Computed values

Q: What does r²SCAN+rVV10 give for Y- and P-codoped o-Hf0.5Zr0.5O2 (Pca2₁), Y at 3.12% and P at 3.12% of the cation sublattice (0 GPa, Hf15Zr15YPO64 quasirandom supercell, single configuration, single domain, 1-axis on the long axis, 3-axis on the polarization vector as defined from cubic fluorite)?
A: The frozen-ion piezoelectric constant e33 is 0.58 C m⁻², the internal-strain part of the piezoelectric stress constant e33 is -1.91 C m⁻² and the clamped-ion elastic stiffness constant c33 is 432 GPa.

Task: estimate the r²SCAN+rVV10 result for Al- and Mo-codoped o-HfO2 (Pca2₁), Al at 6.25% and Mo at 3.12% of the cation sublattice (0 GPa, Hf29Al2MoO64 quasirandom supercell, single configuration, single domain, 1-axis on the long axis, 3-axis on the polarization vector as defined from cubic fluorite).
Answer: frozen-ion piezoelectric constant e33 0.59 C m⁻², internal-strain part of the piezoelectric stress constant e33 -2.42 C m⁻² and clamped-ion elastic stiffness constant c33 461 GPa

Q: What does r²SCAN+rVV10 give for wurtzite GaN with Mg on 16.7% of the cation sites and Ti on 16.7% of the cation sites ((0001) film at +2% biaxial strain, one quasi-random Ga32Mg8Ti8N48 cell, single domain)?
A: The frozen-ion piezoelectric constant e33 is -0.79 C m⁻², the internal-strain part of the piezoelectric stress constant e33 is 2.43 C m⁻² and the clamped-ion elastic stiffness constant c33 is 370 GPa.

Q: What does r²SCAN+rVV10 give for wz-ZnO with a cation-site Cd concentration of 8.33% ((0001) film, -2% epitaxial strain, one Zn44Cd4O48 SQS supercell, single-domain state)?
A: The frozen-ion piezoelectric constant e33 is -0.72 C m⁻², the internal-strain part of the piezoelectric stress constant e33 is 1.85 C m⁻² and the clamped-ion elastic stiffness constant c33 is 336 GPa.

Q: What does r²SCAN+rVV10 give for polar orthorhombic (Pca21) ZrO2 with Zn on 6.25% of the cation sites and Mo on 6.25% of the cation sites (stress-free, one quasi-random Zr28Zn2Mo2O64 cell, single domain, axis 1 the long one and 3 along the polarization as counted from fluorite)?
A: The frozen-ion piezoelectric constant e33 is 0.65 C m⁻², the internal-strain part of the piezoelectric stress constant e33 is -2.60 C m⁻² and the clamped-ion elastic stiffness constant c33 is 422 GPa.

Task: estimate the r²SCAN+rVV10 result for polar orthorhombic (Pca21) ZrO2 with Sc on 12.5% of the cation sites and Mo on 6.25% of the cation sites (stress-free, one quasi-random Zr26Sc4Mo2O64 cell, single domain, axis 1 the long one and 3 along the polarization as counted from fluorite).
Answer: frozen-ion piezoelectric constant e33 0.64 C m⁻², internal-strain part of the piezoelectric stress constant e33 -2.64 C m⁻² and clamped-ion elastic stiffness constant c33 426 GPa

Task: estimate the r²SCAN+rVV10 result for polar orthorhombic (Pca21) HfO2 with Al on 6.25% of the cation sites and H on 3.12% of the anion sites (stress-free, one quasi-random Hf30Al2O62H2 cell, single domain, axis 1 the long one and 3 along the polarization as counted from fluorite).
Answer: frozen-ion piezoelectric constant e33 0.57 C m⁻², internal-strain part of the piezoelectric stress constant e33 -2.26 C m⁻² and clamped-ion elastic stiffness constant c33 446 GPa

Task: estimate the r²SCAN+rVV10 result for polar orthorhombic (Pca2_1) Hf0.5Zr0.5O2, Al on 6.25% of cation sites, Ti on 3.12% of cation sites, compensating O vacancies on 1.56% of O sites (0 GPa, Zr15Hf14Al2TiO63 quasirandom supercell, single configuration, single domain, 1-axis on the long axis, 3-axis on the polarization vector as defined from cubic fluorite).
Answer: frozen-ion piezoelectric constant e33 0.56 C m⁻², internal-strain part of the piezoelectric stress constant e33 -2.23 C m⁻² and clamped-ion elastic stiffness constant c33 448 GPa